Computed values

r²SCAN+rVV10 predicts that the reaction N-SiH2(NHtBu)* + H → N-SiH2* + tBuNH2 (ligand's removal by a hydrogen atom; following N-H* + SiH2(NHtBu)2 → N-SiH2(NHtBu)* + tBuNH2; the grafted Si is bonded to one NH of the surface) on NH2/NH-terminated β-Si3N4(0001) (6.0 and 6.0 nm⁻², respectively) (1.50 nm² cell) has a zero-point energy correction to the reaction energy (separated reactants to separated products) of 0.23 eV.

DFT-HSE06 gives interstitial molybdenum in ordered In0.25Al0.75P (P-43m) (an ordered alloy) (remark: a lower state may be missing; less sure for a partly filled d or f shell; the host's gap may be too narrow; this method missed its lab check) a charge-state transition level (2+/+) referenced to the VBM of 0.63 eV, a charge-state transition level (2+/+) under the CBM of 1.77 eV, a charge-state transition level (+/0) referenced to the VBM of 1.27 eV and a charge-state transition level (+/0) under the CBM of 1.13 eV.

r²SCAN+rVV10 predicts that Ti(OiPr)4 adsorbed on bare MgO(100) (coverage 0.57 per nm², intact) has a shortest O-Mg bond length between adsorbate and surface of 2.19 Å, a shortest Ti-O bond length between adsorbate and surface of 1.83 Å, a largest Ti-O bond length change upon adsorption of 0.126 Å and a largest C-O bond length change upon adsorption of 0.014 Å.

HSE06//r²SCAN+rVV10 gives GaN(0001), with NH2 on three in four of the top Ga atoms and NH3 on the rest, after replacing 1.0 NH2 per nm² by Cl (1.05 nm² cell) (remark: the polar slab has an unscreened field) an energy of the highest occupied electronic state in the slab's upper half, with the vacuum level at zero of -6.15 eV and a lowest unoccupied eigenvalue of the upper half of the slab, aligned to the vacuum level of -1.90 eV.

PBE0-D3(BJ)/SMD//B3LYP-D4 with 12 explicit outer waters predicts that [Co(H2O)6]³⁺(aq) + C6H4N3⁻(aq) ⇌ [Co(C6H5N3)(OH)(H2O)4]²⁺(aq) + H2O (ligand, in any protonation state: benzotriazole) (remark: the same calculation in ωB97M-V/SMD missed its lab check; the method's mean absolute error on like measurements is 3.3 log units) has a log stability constant (log₁₀ K) at 25 °C of 9.9.

r²SCAN ΔSCF on r²SCAN+rVV10 geometries gives an O atom (bonded to C and Al; accepting 2 H bonds from O) of intact adsorbed AlMe2(OiPr) on 4H-SiC(0001) surface functionalized with one OH at each top-layer Si site (coverage 1.02 per nm²) (remark: not checked against measurements; an idealized termination) a chemical shift ΔEb of the O 1s photoelectron line, taking O attached to C and Al in gas-phase AlMe₂(OiPr) as zero of -0.65 eV, an initial-state part of the O 1s shift (relative to O bonded to C and Al in gaseous AlMe2(OiPr)) of 0.60 eV and a final-state (screening) part of the O 1s shift (relative to O bonded to C and Al in gaseous AlMe2(OiPr)) of -1.25 eV.

HSE06 on r²SCAN geometries predicts that an O atom (bonded to 4 In; 2.59 Å from the defect) at an O vacancy holding two H (charge 0; as two H on metals; the missing O was bonded to 3 In and 1 Zn; nearest metals In at 2.1 Å, In at 2.1 Å, Zn at 2.3 Å, In at 2.5 Å and Zn at 2.9 Å) in In-Ga-Zn oxide (amorphous, 3:1:1 metal atomic ratio) (remark: such values missed their lab check; a learned potential made the glass) has a NQCC C_Q for ¹⁷O of 2.21 MHz.

r²SCAN ΔSCF on r²SCAN+rVV10 geometries gives a C atom (in C4H10N; bonded to 2 H, N and C; one of 2 alike) of reacted SiH2(NEt2)2 (split into C4H12NSi (on O) and C4H10N (on Si)) on dried amorphous SiO2 substrate with exposed, strained silicon sites and 1.4 × 10¹⁴ free OH groups per cm² (coverage 0.69 per nm²) (remark: not checked against measurements; one small patch, and a learned potential made the glass; the surface is metastable, as it has a lower form; other products may be lower) a C 1s XPS binding-energy shift from gaseous BDEAS C bonded to 2 H, N and C of 0.05 eV.

r²SCAN+rVV10 gives Rh ad-cluster of 3 atoms on Si(111) with full H termination, one H to each top Si atom (lowest form found, including any reaction with the surface) (remark: this method missed its lab check; an atom lies within the surface; the lowest form lies wholly beneath the top layer; it reacts with the surface, and a lower structure may well be missing) an energy per atom relative to the bulk metal of 0.53 eV.

r²SCAN+rVV10 gives initially bare amorphous InGaZnO4, after replacing 7.7 O per nm² by S (1.16 nm² cell) (remark: a rebuilt layer, which a real surface needn't reach; one patch of a glass that a learned potential made; the slab may be too thin) a mean net atomic charge (Bader) before modification, surface Zn that gains 2 added S neighbors of 1.28 e, a mean QTAIM (Bader) atomic charge of surface Zn in the modified surface, 2 added S attached of 1.08 e, a mean interatomic distance, prior to modification, along the Zn–O back bonds that stay intact, for surface Zn binding 2 added S of 1.904 Å and a dbb(Zn–O), mean over intact back bonds, after modification, surface Zn bonded to 2 added S of 1.898 Å.

r²SCAN molecular dynamics gives the recoil ejection of Mo from the surface of initially bare Mo(110), then modified (added H: 7.2 per nm²) (kick along the outward normal to the Mo atom, which has 10 Mo-Mo and 2 Mo-H bonds to the surface and lies 1.11 Å below the highest atom, 0.84 nm² cell at 0 K) (remark: this method missed its lab check on differences between elements' cohesive energies; it passes close to another atom; from the kinematics of one elastic head-on hit from behind, so not a sputtering threshold) a He ion energy required to give the threshold recoil in a head-on elastic collision of 51.5 eV, a Ne ion energy required to give the threshold recoil in a head-on elastic collision of 13.8 eV, an Ar ion energy required to give the threshold recoil in a head-on elastic collision of 9.54 eV, a Kr ion energy required to give the threshold recoil in a head-on elastic collision of 7.96 eV, a Xe ion energy required to give the threshold recoil in a head-on elastic collision of 8.12 eV and a minimum electron kinetic energy needed to reach the recoil threshold of 273 keV.

DFT-r2SCAN gives the 11 O atoms (those within 4 Å of the defect) at an O vacancy (charge 0; the missing O was bonded to 2 In and 2 Ga; nearest metals Ga at 1.5 Å, Ga at 1.7 Å, In at 2.5 Å, In at 2.7 Å and In at 3.6 Å) in non-crystalline In-Ga oxide of metal composition In:Ga = 3:1 (remark: not checked against measurements; a learned potential made the glass) an average initial-state O 1s core-level binding energy shift relative to the same atoms in the defect-free structure of -0.05 eV.